Computed values

HfBr$_{4}$/Mo(110), clean surface, molecularly adsorbed at 0.89 per nm²; r2SCAN+rVV10 (remark: this method missed its lab check; partly dissociated, with a bond stretched by over 18%); adsorption energy (negative if bound): -4.05 eV